First-principles data

Q: What does r²SCAN on HSE06 geometries give for a vacancy of Ti in tetragonal SrTiO3 in I4/mcm (charge -3, spin 1/2, about C1 symmetry, nucleus: O with 2 Ti at 1.90 to 2.06 Å and 3 Sr at 2.68 to 2.83 Å, 5.12 Å from the atom with the most spin) (remark: this charge is never the stable one; some of the distortion may be the host's own; in a test radical the isotropic part was over 25% off the all-electron value)?
A: The ¹⁷O isotropic hyperfine coupling constant is -5.16 MHz and the uniaxial hyperfine constant b of the oxygen-17 nucleus (A∥ = a + 2b) is -4.41 MHz.

Q: What does r²SCAN on HSE06 geometries give for a defect pair of the hydrogen interstitial and hafnium-site silicon in m-hafnium oxide (charge 0, spin 1/2, about C1 symmetry, nucleus: O with 3 Hf at 2.10 to 2.18 Å, 2.55 Å from the atom with the most spin) (remark: this charge is never the stable one; in a test radical the isotropic part was over 25% off the all-electron value)?
A: The ¹⁷O isotropic hyperfine coupling constant is -26.6 MHz and the uniaxial hyperfine constant b of the oxygen-17 nucleus (A∥ = a + 2b) is -5.01 MHz.

Q: What does DFT-HSE06 give for a defect pair of the hydrogen interstitial and the fluorine interstitial in cubic indium oxide (charge +1, spin 1/2, about C1 symmetry, nucleus: O with 4 In at 2.22 to 2.27 Å and 1 O at 2.45 Å, with the most spin) (remark: the defect's images may have set the spin's place)?
A: The ¹⁷O isotropic hyperfine coupling constant is -30.4 MHz, the uniaxial hyperfine constant b of the oxygen-17 nucleus (A∥ = a + 2b) is -71.6 MHz, the ¹⁷O nuclear quadrupole coupling e²Qq/h is -8.58 MHz, the EFG asymmetry parameter η is 0.18, the site spin magnetisation (Voronoi-cell integration) is 0.444 electrons and the local s-channel spin population (PAW-sphere projection) is 0.007 electrons.

Task: estimate the PBEsol on HSE06 geometries result for titanium-site tungsten in rutile titanium dioxide (charge +1, spin 1/2, about D2h symmetry, nucleus: O with 3 Ti at 1.94 to 1.97 Å, 4.62 Å from the atom with the most spin, mean of 4 alike).
Answer: ¹⁷O isotropic hyperfine coupling constant 0.65 MHz, uniaxial hyperfine constant b of the oxygen-17 nucleus (A∥ = a + 2b) -0.45 MHz and site spin magnetisation (Voronoi-cell integration) 0.002 electrons

Q: What does DD-PBE0 on HSE06 geometries give for As on Si's site next to B on Si's site in alpha-quartz SiO2 in P3221 (charge -1, spin 1/2, about C1 symmetry, nucleus: O with 1 Si at 1.61 Å and 1 As at 1.75 Å, 1.75 Å from the atom with the most spin) (remark: this charge is never the stable one)?
A: The ¹⁷O isotropic hyperfine coupling constant is -22.2 MHz, the uniaxial hyperfine constant b of the oxygen-17 nucleus (A∥ = a + 2b) is -6.96 MHz, the ¹⁷O nuclear quadrupole coupling e²Qq/h is -7.79 MHz and the site spin magnetisation (Voronoi-cell integration) is 0.036 electrons.

Q: What does DD-PBE0 on HSE06 geometries give for a missing oxygen atom in ordered Hf0.5Zr0.5O2 in Pc, #7 (polar orthorhombic phase, Hf and Zr in alternate (001) planes, charge +1, spin 1/2, on the O site with 1 Hf and 2 Zr at a mean 2.11 Å, about C1 symmetry, nucleus: O with 2 Hf at 2.05 to 2.14 Å and 1 Zr at 2.13 Å, 3.21 Å from the atom with the most spin)?
A: The ¹⁷O isotropic hyperfine coupling constant is -10.1 MHz, the uniaxial hyperfine constant b of the oxygen-17 nucleus (A∥ = a + 2b) is -4.04 MHz, the ¹⁷O nuclear quadrupole coupling e²Qq/h is 1.26 MHz and the site spin magnetisation (Voronoi-cell integration) is 0.048 electrons.

Task: estimate the PBEsol on HSE06 geometries result for C on Al's site next to a vacancy of Al in alpha-Al2O3 in R-3c (charge -1, spin 1/2, about C1 symmetry, nucleus: O with 4 Al at 1.86 to 2.05 Å, 2.32 Å from the atom with the most spin).
Answer: ¹⁷O isotropic hyperfine coupling constant -15.8 MHz, uniaxial hyperfine constant b of the oxygen-17 nucleus (A∥ = a + 2b) -19.0 MHz, ¹⁷O nuclear quadrupole coupling e²Qq/h 2.81 MHz and site spin magnetisation (Voronoi-cell integration) 0.116 electrons

Q: What does DFT-HSE06 give for a defect pair of a missing zinc atom and a missing oxygen atom in B4 zinc oxide (charge +2, spin 1, about Cs symmetry, nucleus: O with 3 Zn at 1.90 to 1.91 Å, 3.38 Å from the atom with the most spin)?
A: The ¹⁷O isotropic hyperfine coupling constant is -6.79 MHz, the uniaxial hyperfine constant b of the oxygen-17 nucleus (A∥ = a + 2b) is -4.98 MHz, the ¹⁷O nuclear quadrupole coupling e²Qq/h is 1.92 MHz, the EFG asymmetry parameter η is 0.06, the site spin magnetisation (Voronoi-cell integration) is 0.067 electrons and the local s-channel spin population (PAW-sphere projection) is 0.002 electrons.

Task: estimate the r²SCAN on HSE06 geometries result for gallium-site copper in beta-gallium oxide (charge 0, spin 1, on the Ga site with 6 O at a mean 2.00 Å, about Cs symmetry, nucleus: O with 3 Ga at 1.87 to 2.07 Å and 1 Cu at 2.05 Å, 2.05 Å from the atom with the most spin, mean of 2 alike) (remark: in a test radical the isotropic part was over 25% off the all-electron value).
Answer: ¹⁷O isotropic hyperfine coupling constant -25.9 MHz and uniaxial hyperfine constant b of the oxygen-17 nucleus (A∥ = a + 2b) -11.4 MHz

Q: What does DD-PBE0 on HSE06 geometries give for a defect pair of a missing indium atom and oxygen-site nitrogen in IGZO (InGaZnO4) in P2/m, #10 (Ga and Zn ordered in rows, charge 0, spin 1, on the In site with 6 O at a mean 2.19 Å and the O site with 1 Ga and 3 In at a mean 2.15 Å, about C1 symmetry, nucleus: O with 2 Ga at 1.87 to 2.19 Å and 2 Zn at 1.95 to 1.97 Å, 3.06 Å from the atom with the most spin)?
A: The ¹⁷O isotropic hyperfine coupling constant is -5.76 MHz, the uniaxial hyperfine constant b of the oxygen-17 nucleus (A∥ = a + 2b) is -1.75 MHz and the site spin magnetisation (Voronoi-cell integration) is 0.020 electrons.

Q: What does r²SCAN on HSE06 geometries give for a native oxygen interstitial in monoclinic zirconia (charge -1, spin 1/2, about C1 symmetry, nucleus: O with 2 O at 2.04 to 2.32 Å and 3 Zr at 2.11 to 2.36 Å, part of the defect and with the most spin) (remark: this charge is never the stable one; in a test radical the isotropic part was over 25% off the all-electron value)?
A: The ¹⁷O isotropic hyperfine coupling constant is -87.6 MHz and the uniaxial hyperfine constant b of the oxygen-17 nucleus (A∥ = a + 2b) is -93.1 MHz.

Q: What does PBEsol on HSE06 geometries give for oxygen-site nitrogen in zircon (ZrSiO4) (charge 0, spin 1/2, about Cs symmetry, nucleus: O with 1 Si at 1.63 Å and 2 Zr at 2.13 to 2.29 Å, 2.83 Å from the atom with the most spin, mean of 2 alike)?
A: The ¹⁷O isotropic hyperfine coupling constant is -6.74 MHz, the uniaxial hyperfine constant b of the oxygen-17 nucleus (A∥ = a + 2b) is -4.89 MHz and the site spin magnetisation (Voronoi-cell integration) is 0.030 electrons.

Q: What does DD-PBE0 on HSE06 geometries give for a missing oxygen atom in A-type lanthanum oxide (charge -2, spin 1, on the O site with 4 La at a mean 2.39 Å, about C3v symmetry, nucleus: O with 4 La at 2.34 to 2.43 Å, 4.64 Å from the atom with the most spin, mean of 3 alike)?
A: The ¹⁷O isotropic hyperfine coupling constant is -0.75 MHz, the uniaxial hyperfine constant b of the oxygen-17 nucleus (A∥ = a + 2b) is -0.93 MHz, the ¹⁷O nuclear quadrupole coupling e²Qq/h is -0.62 MHz and the site spin magnetisation (Voronoi-cell integration) is 0.033 electrons.